DFT results

harmonic transition-state theory on optB88-vdW//rev-vdW-DF2 run on the reaction Mo(CH3)* → Mo* + CH3* on Mo(110) (remark: the same calculation in rev-vdW-DF2 missed its lab check on barriers) finished: log10(k_f/s⁻¹) at 200 °C = 11.9, log10(k_f/s⁻¹) at 300 °C = 12.0, log10(k_f/s⁻¹) at 400 °C = 12.1, log10 k_b (s⁻¹ per site, unit coverages) at 300 °C = 8.6
harmonic transition-state theory on rev-vdW-DF2 run on reaction Ru(CH2CHCHCH)(PhEt)* → Ru(PhEt)* + CH2CHCHCH* on Ru(10-11), PhEt: ethylbenzene (remark: this method missed its lab check on barriers; the saddle has no imaginary mode on a rigid slab; the barrier may be too low, as DFT didn't follow the whole path) finished: log10(k_f/s⁻¹) at 200 °C = 10.1, log10(k_f/s⁻¹) at 300 °C = 10.7, log10(k_f/s⁻¹) at 400 °C = 11.0, log10 k_b (s⁻¹ per site, unit coverages) at 300 °C = 7.4
harmonic transition-state theory on rev-vdW-DF2 run on surface reaction CH2OH_ads → HCHO_ads + H_ads on single-crystal Rh(211) (remark: this method missed its lab check on barriers) finished: log10(k_f/s⁻¹) at 200 °C = 8.7, log10(k_f/s⁻¹) at 300 °C = 9.4, log10(k_f/s⁻¹) at 400 °C = 9.9, log10 k_b (s⁻¹ per site, unit coverages) at 300 °C = 5.8
harmonic transition-state theory on RPBE//rev-vdW-DF2 run on Si(CH3)2(OC(CH3)(CHC(CH3)(O)))* → Si(CH3)(OC(CH3)(CHC(CH3)(O)))* + CH3* on the Ir(111) surface finished: log10(k_f/s⁻¹) at 200 °C = 7.2, log10(k_f/s⁻¹) at 300 °C = 8.0, log10(k_f/s⁻¹) at 400 °C = 8.6, log10 k_b (s⁻¹ per site, unit coverages) at 300 °C = 3.9